Computed values

the aqueous equilibrium [Mn(OH)2(H2O)4]⁺ ⇌ [Mn(OH)3(H2O)3] + H⁺ was studied in r²SCAN-D4/SMD//B3LYP-D4 with no outer waters and a literature proton hydration energy (remark: the same calculation in ωB97M-V/SMD missed its lab check; the method's mean absolute error on like measurements is 4.0 log units), where its pKa at 25 °C equals 3.9. Nb$_{In}$ in indium gallium zinc oxide (ZnInGaO$_4$) (R3m) (ordered structure, +2 charge state) was studied in DFT-PBEsol (remark: its small supercell probably lowers the symmetry), where its distance from Nb to O (the 3 nearest O) equals 1.97 Å, its stretching force constant between Nb and O (the 3 nearest O) equals 8.4 eV/Å², its distance from Nb to O (the 4th to 5th nearest O) equals 2.07 Å, its stretching force constant between Nb and O (the 4th to 5th nearest O) equals 2.7 eV/Å², its distance from Nb to O (the 6th nearest O) equals 2.09 Å and its stretching force constant between Nb and O (the 6th nearest O) equals 1.9 eV/Å². The reaction P-O + H2 → P-H + H-O of one molecule with one P-O bond in P2O5-SiO2 glass with an atomic ratio Si:P of 8:1 (model composition Si$_{32}$P$_4$O$_{74}$) (for the bond with the lowest-energy transition state found) was studied in rev-vdW-DF2 on r²SCAN+rVV10 geometries (remark: barely checked against measurements; the glass is a bond-switching model; probably about 0.2 eV too low, to judge by coupled cluster on molecules; a higher saddle may lie on the way; the H passes by way of another atom), where its activation barrier (from the molecule's lowest state beside the bond) equals 2.03 eV. Within hybrid DFT (HSE06), C adatom on a freestanding 1T-phase PtSe$_2$ monolayer (remark: the same atoms are lower as another defect; such sites, shapes and spins missed their lab check) is found to have a net spin moment (charge -1) of 1 μB, a distance from the C atom to its nearest neighbour, Se (charge -1) of 1.85 Å, a height of the C atom above the sheet's outer atomic plane (charge -1) of 0.36 Å and a Bader charge of the C atom (charge -1) of -0.68 e. Within harmonic transition-state theory on r²SCAN+rVV10//rev-vdW-DF2, the reaction SiH3* → SiH2* + H* on Si-terminated MnP-type RhSi(011) (axes b < a < c) (remark: the same calculation in rev-vdW-DF2 missed its lab check on barriers) is found to have a log10 of the forward rate constant in s⁻¹ (200 °C) of 11.1, a log10 of the forward rate constant in s⁻¹ (300 °C) of 11.4, a log10 of the forward rate constant in s⁻¹ (400 °C) of 11.7 and a log10 of the backward rate constant in s⁻¹ (300 °C, per site at unit coverages) of 10.2. the Al vacancy on Al-terminated L12 Al3Zr(110) (most stable termination, unreconstructed) was studied in r²SCAN + transition-state theory with r²SCAN vibrations (remark: this method missed its lab check on pure metals' adatoms), where its log10 of the defect's own diffusion coefficient in cm²/s at 300 °C (along [001]) equals -10.2, its log10 of the surface mass-transport diffusivity δD in cm³/s at 100 °C (along [001], stoichiometric crystal) equals -28.2, its log10 of the surface mass-transport diffusivity δD in cm³/s at 300 °C (along [001], stoichiometric crystal) equals -21.7 and its log10 of the surface mass-transport diffusivity δD in cm³/s at 400 °C (along [001], stoichiometric crystal) equals -19.9. deposition of solid Mo from gaseous MoO$_2$Br$_2$ and HCOOH by MoO$_2$Br$_2$ + 3 HCOOH → Mo + 3 CO$_2$ + 2 HBr + 2 H$_2$O, with all other species gaseous was studied in ωB97M-V with measured sublimation enthalpies (remark: this method missed its lab check), where its reaction enthalpy at 298 K equals -1.36 eV. Within LAK on r²SCAN geometries, an O atom (bonded to 3 In and 1 Zn at 2.11 to 2.26 Å) in In-Ga-Zn oxide (amorphous, 10:1:1 metal atomic ratio) (undefected host, quenched structure no. 3) (remark: such values missed their lab check; a learned potential made the glass; the sign means little, as η is near 1) is found to have a quadrupole coupling C_Q of ¹⁷O of -2.52 MHz. Within r²SCAN-D4//ωB97X-D3(BJ), dissociative electron attachment to gas-phase MgI$_2$ yielding I⁻ and MgI (remark: not checked against measurements) is found to have a thermochemical threshold energy at 0 K of 0.34 eV. an O dangling bond (backed by one Si) with F in place of the O near the interface of SiO2 on Si(001) (4.0 Å into the amorphous SiO2 from interface 1) was studied in hybrid DFT (HSE06) (remark: one site in one model; shallow levels aren't counted), where its stable charge across the gap of Si equals 0.00 e. Within ωB97M-V//r²SCAN+rVV10, the reaction [C4H9O3P]H* + Ru(EtCp)(dmpd) → [C4H9O3P]Ru(EtCp)* + Hdmpd (Ru(EtCp)(dmpd) = (2,4-dimethylpentadienyl)(ethylcyclopentadienyl)ruthenium) at a full inhibitor layer of butylphosphonic acid (bound by BuPO3H2 + OH* → PC4H10O3* + H2O; 3.4 per nm²), less one molecule per cell, on amorphous SiO$_2$ with 4.1×10¹⁴ OH/cm² (1.45 nm² supercell) (remark: not checked against measurements; from a constrained structure, not a true saddle; one patch of a glass that a learned potential made; the slab has a lower form) is found to have a transition-state energy (relative to the separated reactants) of 0.07 eV and an activation barrier (from the adsorbed state) of 1.14 eV. Within LDA on r²SCAN+rVV10 geometries, a free-standing (101) film of 8 cation layers cut from polar orthorhombic (Pca21) HfO2 (polar axis c, with 2 × (F⁻ added on the positive face and O replaced by F on the negative face) per 36 Å² cell) (remark: not checked against measurements; includes the effect of the field from its faces' net charge; it may have no barrier to the lower form; only metastable) is found to have an excess energy per surface area (mean of both faces, relative to the crystal and free HF and H2O at 0 K) of 0.948 J/m², an energy relative to the bulk monoclinic (P21/c) phase and free HF and H2O at 0 K of 317.8 meV per cation and an energy change from the bare film (per pair of charges put on the faces, taking up HF and giving off H2O, negative if favorable) of -2.858 eV.